Computed values

α-cristobalite SiO2(101) with 4.9 single silanols per nm², reaction O-H* + Si(OMe)4 + MeNH2 → O-Si(OMe)3* + MeOH + MeNH2 (first ligand exchange), 1.63 nm² cell | HSE06-D3(BJ)//r2SCAN+rVV10 with a ωB97M-V cluster correction (remark: r2SCAN+rVV10 missed its lab check on barriers) | Ea (from the adsorbed state) 0.47 eV | energy of the transition state with respect to the infinitely separated reactants -1.39 eV | E(TS) − E(adsorbed products) 0.83 eV | effective barrier with desorption included (largest climb from any state to a later one along the reaction path) 1.42 eV
ZrHfO₄ in Pc, platinum incorporated on the hafnium sublattice, polar orthorhombic phase, Hf and Zr in alternate (001) planes, charge +1, spin 1/2, about C1 symmetry, nucleus: Pt with 6 O at 1.92 to 2.06 Å, part of the defect, 1.92 Å from the atom with the most spin | HSE06 hybrid DFT (remark: transition-metal guests' couplings missed their lab check; much of the isotropic part may be the PAW potential's error; the orbital term is left out, and may be large) | ¹⁹⁵Pt hyperfine A-tensor eigenvalue closest to zero -393 MHz | intermediate-magnitude principal value of the ¹⁹⁵Pt hyperfine tensor -428 MHz | largest-magnitude principal ¹⁹⁵Pt HFCC -796 MHz | core-polarization term of ¹⁹⁵Pt A_iso -590 MHz
a Si vacancy with added 2 H near the interface of pseudomorphic Si0.75Ge0.25 on Si(001), 3.4 Å into the Si0.75Ge0.25 from interface 1 | HISS (remark: one site in one model; the same calculation in HSE06 missed its lab check) | ε(0/-1) − E_VBM, Si₀.₇₅Ge₀.₂₅ 0.90 eV
amorphous Ga-Zn oxide (Ga:Zn = 5:1), O atom (bonded to 3 Ga; 3.56 Å from the defect) at an O vacancy (charge 0; the missing O was bonded to 3 Ga; nearest metals Ga at 1.5 Å, Ga at 1.6 Å, Ga at 2.1 Å, Ga at 3.6 Å and Ga at 3.7 Å) | HSE06 on r2SCAN geometries (remark: such values missed their lab check; a learned potential made the glass) | ¹⁷O quadrupolar coupling constant C_Q 4.38 MHz
aqueous etching of the Ge-Ge bond of a corner Ge(OH)-Ge on a ten-atom germanium cage capped with H (a cluster model of a (111) germanium face) by HF₂⁻, 3 further explicit waters, etchant at 1 mol/L, associative path | ωB97M-V/C-PCM//B3LYP-D4 (remark: this method missed its lab check; the change with temperature is unreliable; ωB97M-V's barriers for Ge and SiGe are far above those from measured etch rates) | log10(k_Eyring/s⁻¹) per bond at 80 °C with 1 mol/L etchant -9.6
zincblende GaAs, palladium hopping between interstitial positions, path: the lowest for long-range travel, charge 0 | r2SCAN meta-GGA (remark: a rival form or path lies close; an unconfirmed saddle; this method missed its lab check) | volume of migration, defined as +∂Em/∂p -4.7 Å3 | biaxial strain sensitivity of the activation energy for migration, (001) plane, tension positive, signed minimum over orientations 23 meV/% | maximum ∂Em/∂ε_biax over orientations, (001) plane, tensile strain positive 27 meV/% | min. dE_m/dε over orientations (uniaxial stress ∥ [110], tensile ε > 0) -1 meV/% | highest change in migration barrier per unit tensile strain over all orientations, uniaxial stress along [110] 28 meV/%
w-AlN, pair made of yttrium incorporated on the aluminum sublattice and the nitrogen vacancy, charge -1, spin 1, about Cs symmetry, nucleus: Al with 3 N at 1.90 to 1.95 Å, 2.85 Å from the atom with the most spin | PBEsol on HSE06 geometries (remark: the ground state is unsure) | e²qQ/h of ²⁷Al 5.06 MHz | integrated spin magnetization in the atom's Voronoi volume 0.266 electrons
CH₃O(ads) on Mo(110) with an initial EtCp coverage of 2.3 per nm², 1.75 nm² cell | RPBE//rev-vdW-DF2 (remark: the same calculation in rev-vdW-DF2 missed its lab check on clean surfaces) | E_form (ref. CH₄(g), H₂O(g), H₂(g)) 1.09 eV
B4 ZnO, copper incorporated on the zinc sublattice, net spin 2 μB at charge +1 and 1 μB at charge 0 | HSE06 + one-dimensional multiphonon theory (remark: the carrier changes its orbital on the way; such values missed their lab check badly, and real capture can be far faster) | direct MPE hole capture cross section at 300 K (initial charge 0) 9.4e-16 cm² | direct MPE hole capture cross section at 150 K (initial charge 0) 4.5e-16 cm² | direct MPE hole capture cross section at 450 K (initial charge 0) 1.4e-15 cm² | hole capture coefficient Cp at 300 K by direct multiphonon capture, initial charge state 0 8.4e-09 cm³/s | thermal activation energy of σp near 300 K, hole capture by the defect in charge state 0 0.03 eV
amorphous indium gallium zinc oxide with an atomic ratio of In:Ga:Zn = 10:1:1, O atom (neighbours Zn at 1.91 Å (which has 4 O), In at 2.13 Å (6 O), In at 2.21 Å (5 O), In at 2.50 Å (6 O)), defect-free, quenched sample 7, 1 eV broadening, energy scale calibrated to ZnO's measured peak | r2SCAN with a full core hole (remark: such values missed their lab check; a learned potential made the glass) | onset energy of the oxygen K-edge NEXAFS spectrum at the 0.25 Mb level 531.25 eV | O K-edge XAS intensity-weighted average energy (IWAE, 528–548 eV) 538.26 eV | energy position of peak 1 of 2 in the O K-edge X-ray absorption near-edge structure 533.3 eV | O K-edge XAS peak position (peak 2 of 2) 538.9 eV
reaction Si(CH3)2(N(C(CH3)(NCH(CH3)2))(CH(CH3)2))* → Si(CH3)(N(C(CH3)(NCH(CH3)2))(CH(CH3)2))* + CH3* on Co(0001) | RPBE//rev-vdW-DF2 | reaction barrier measured from the adsorbed reactant 1.36 eV
the aqueous cleavage of the Si-O bond of SiF3-OSiH3 (a cluster model of SiO2) by H3PO4, 6 further explicit waters, etchant at 1 mol/L, associative path | LC-ωPBE-D3(BJ)/SMD//B3LYP-D4 (remark: this method missed its lab check) | ΔG(INT3, adduct) vs. separated reactants at 25 °C 16.6 kJ/mol | G_rel of the 4th TS (Si–O bond-breaking step, 25 °C, separated reactants as reference) 42.9 kJ/mol | ΔG of the product complex vs. separated reactants (25 °C) 29.1 kJ/mol
dissociation AlH(CH₃)₂* → Al(CH₃)₂* + H* on the mixed Al/Ni-terminated NiAl(110) surface precovered with 2.4 dmap per nm², 1.64 nm² cell, dmap: 1-dimethylamino-2-propoxide | r2SCAN+rVV10//rev-vdW-DF2 (remark: the same calculation in rev-vdW-DF2 missed its lab check on clean surfaces' barriers; the layer has a lower arrangement that the search missed; any barrier to entering the layer is left out; only an estimate, as no saddle converged; the top lies below the separated reactants or products) | transition-state level on the energy profile, with the gas-phase reactant as zero -2.12 eV
the intermediate in the aqueous cleavage of the Sn-O bond of Sn(OH)3-OSn(OH)3 (a cluster model of SnO2) by F⁻, 6 further explicit waters, etchant at 1 mol/L, a path on which the metal first binds the new group; at this point: with the bond whole and a new group other than water on the metal | B3LYP-D4/C-PCM | interatomic distance r(Sn-O) for the bond to the departing group 2.124 Å | new Sn–F bond length 2.050 Å | angle between the newly formed bond and the leaving-group bond 85 degrees
grain-boundary diffusion of Ti along the Σ11 (113)[11̄0] symmetric tilt boundary of fcc Al | RPBE (remark: the same calculation in r2SCAN missed its lab check) | Q = E_f + Em along [11̄0] (E_f = 0 if no defect must form) 1.57 eV | Q = E_f + Em along [332̄] (E_f = 0 if no defect must form) 2.08 eV
bare Ta(110), ordered monolayer of the sulfonic acid C10H5F17O3S (R-SO3H → RSO3* + ½ H2, R = 1H,1H,2H,2H-perfluorodecyl), 3.72 molecules per nm², 2 per cell | BEEF-vdW on rev-vdW-DF2 geometries (remark: this kind of calculation missed its lab check; such changes were mostly too negative) | work function shift ΔΦ on coating -1.10 eV